With DFT-PBEsol, we obtain for Sr4SO3 [P-43m] a bulk modulus K of 55 GPa. With hybrid DFT (HSE06), we obtain for tetragonal GaPd5Zr [P4/mmm] a volume per atom of 16 Å³/atom. Calculations on orthorhombic ZrSeTe [I212121] with DFT (r2SCAN) yield an absorption edge at α = 10 μm⁻¹ of 1.935 eV, a reflectivity at 589 nm of 30.07 %, a refractive index n (λ = 589 nm) of 3.348, an imaginary refractive index (589 nm) of 0.497, a refractive index n (λ = 193 nm) of 1.533 and an imaginary refractive index (193 nm) of 1.149. Calculations on Ag3CuSe2 [R32] (-1% biaxial strain in the (11-20) plane) with DFT (r2SCAN) yield a volume per atom of 21 Å³/atom. With sX-LDA, we obtain for CaIn2As [P4/mmm] a near-Fermi-level density of states (DOS, window half-width ≈ 0.2 eV) of 0.354 states/eV per atom and a mean carrier speed at the Fermi energy of 8.892 10⁵ m/s. With vdW-DF2, we obtain for monoclinic VAlO3 [C2/m] (↑↑ spin arrangement) a highest spin magnetic moment among all atomic sites of 1.809 μB. Calculations on tetragonal Pd2ZrMg [P4/mmm] with DFT-PBEsol yield a volume per atom of 17 Å³/atom. Calculations on tetragonal LaVO4 [I41/amd] (-2% uniaxial strain along [100]) with SOGGA yield an electron band mass of 1.16 mₑ. With DFT-PBEsol, we obtain for tetragonal RuMnTa2 [P4/mmm] an enthalpy of formation of -0.3 eV atom⁻¹. With DFT (r2SCAN), we obtain for orthorhombic Ni4Zr3Ge2Si2 [Immm] (+1% (010) biaxial strain) a theoretical energy gap of 0.0 eV. With DFT-PBEsol, we obtain for hexagonal PdCo3 [P-6m2] (with the lattice vectors of Co3Ni) a total magnetic moment per atom of 1.3 μ_B/atom. Calculations on CuGe [P213] with hybrid DFT (HSE06) yield a near-Fermi-level density of states (DOS, window half-width ≈ 0.2 eV) of 0.240 states/eV per atom. With DFT (r2SCAN), we obtain for hexagonal ZnV4C2As [P-6m2] (under uniaxial strain of +0.75% in the [11-20] direction) a theoretical energy gap of 0.0 eV. With optB88-vdW, we obtain for hexagonal Cu5Mo [P-62m] (with the lattice vectors of MoPd5) a near-Fermi-level density of states (DOS, window half-width ≈ 0.2 eV) of 0.693 states/eV per atom. With HISS, we obtain for Nb2Mo5W5 [P2/c] (+1% biaxial strain in the (001) plane) a theoretical energy gap of 0.0 eV. With GLLB-SC, we obtain for Cu2In2Te3S [C2] (+2.4% uniaxial strain along [001]) a theoretical energy gap of 0.7 eV. Calculations on monoclinic PtCo3Fe [P21/m] with PBEsol+DMFT yield a highest long-lived on-site d-electron moment in the paramagnetic (PM) phase of 2.402 μB and a max. d-shell μ_inst of 2.704 μB. Calculations on IrSnSe4 [P2/m] with HSE06+D3(BJ) yield a lowest optical phonon frequency at Γ (imaginary shown as negative) of 91.85 1/cm. With DFT (r2SCAN), we obtain for tetragonal Fe2Sr3O4Cl2 [I4/mmm] a v_t (polycrystal) of 3.042 km/s and a Debye temperature from elastic constants of 398.3 K. With hybrid DFT (HSE06), we obtain for SnZrO3 [Amm2] (+0.5% biaxial strain in the (010) plane) an electron band mass of 0.36 mₑ. Calculations on Pb3STeSe [C2/m] (-1.2% biaxial strain in the (100) plane) with MVS yield a theoretical energy gap of 0.6 eV. Calculations on hexagonal CuCN [P6mm] (-1.2% (11-20) biaxial strain) with DFT (r2SCAN) yield a strain component in the direction normal to (11-20) of 0.617 %. With rVV10, we obtain for trigonal TaSnSTe3 [P3m1] a volume per atom of 28 Å³/atom. With vdW-DF3-opt2, we obtain for tetragonal HgBaAsF [P4/nmm] a volume per atom of 23 Å³/atom.